compound & symmetry & method & remark & formation energy [eV/atom] \\
\hline
HfN₄Nb₂Ta & P2/m & DFT-LDA & - & -1.60 \\
ordered Sc₀.₅Al₀.₅N & P4/mmm & r²SCAN & - & -1.65 \\
O₄TiV & Cmmm & GGA-PBE & doubtful: it includes the strain energy of another functional's geometry & -2.71 \\
Bi₅Sb₃ & R3m & PBE+rVV10L & - & 0.00 \\
PbSSeZn & P3m1 & GGA-PBEsol & - & -0.47 \\
B₂CoNi₃ & Fmm2 & WC & doubtful: it includes the strain energy of another functional's geometry & -0.30 \\
ordered W₀.₂₅Mo₀.₇₅N & C2/m & GGA-PBE & - & -0.34 \\
WNbSb2 & P-6m2 & GGA-PBE & - & 0.26 \\